Simulation summary

According to r2SCAN+rVV10, the etch step (*O)2SiF2 + Cl2(g) → (*O)SiClF2 + *OCl (Cl2 breaking the Si-O back bond; once the site has reacted with 1 HF) on F-terminated α-cristobalite SiO2(101) (4.9 F nm⁻²) (computational cell spanning 1.63 nm² in the surface plane) has a slab HOMO energy vs. vacuum before the reaction step of -9.26 eV, an E_LUMO − E_vac of the slab before reaction of -2.27 eV and a dipole change Δμ per cell along the outward surface normal (adsorbed-product state minus starting surface) of 0.07 e Å.